Compound, System, Functional, Remark, Result
CH3CHOH(ads) on Ru(0001), -, rev-vdW-DF2, -, "Bader charge on the adsorbate (net) -0.23 e; work-function difference between the surface with and without the adsorbate, one adsorbate per 1.02 nm² -0.65 eV; highest-frequency harmonic mode of the adsorbate 3501 cm-1"
gas-phase reaction Mn(iPr-amd)2 + H2O → Mn(OH)(iPr-amd) + HiPr-amd, "iPr-amd: N,N'-diisopropylacetamidinato", ωB97M-V//PBE0-D3(BJ), not checked against measurements, 298 K reaction enthalpy 53.7 kJ mol⁻¹; ΔG_r at 298 K and 1 bar 38 kJ mol⁻¹; ΔG_r at 500 K and 1 bar 25 kJ mol⁻¹; ΔG_r at 700 K and 1 bar 11 kJ mol⁻¹
"amorphous mixed oxide of indium, gallium and zinc in the atomic proportions 1:4:1", "Zn atom (bonded to 4 O at 1.92 to 2.46 Å), quenched structure 1, no defects", HSE06 on r²SCAN geometries, "such values missed their lab check; a learned potential made the glass; the sign means little, as η is near 1", nuclear quadrupole coupling constant C_Q of ⁶⁷Zn -35.6 MHz
cubic boron monophosphide, "boron-site carbon, q = +1, n_def = 1 × 10²⁰ cm⁻³, no scattering by free carriers", r²SCAN + T-matrix and Boltzmann transport, this method missed its lab check on dopants that give free carriers, mode-averaged phonon-defect scattering rate at 1.5 THz with only the interatomic force constants (IFCs) perturbed 0.00098 ns⁻¹; mode-averaged phonon-defect scattering rate at 2 THz with only the interatomic force constants (IFCs) perturbed 0.0033 ns⁻¹; mode-averaged phonon-defect scattering rate at 3 THz with only the interatomic force constants (IFCs) perturbed 0.020 ns⁻¹; mode-averaged phonon-defect scattering rate at 4 THz with only the interatomic force constants (IFCs) perturbed 0.075 ns⁻¹; mode-averaged phonon-defect scattering rate at 6 THz with only the interatomic force constants (IFCs) perturbed 0.64 ns⁻¹; mode-averaged phonon-defect scattering rate at 8 THz with only the interatomic force constants (IFCs) perturbed 4.1 ns⁻¹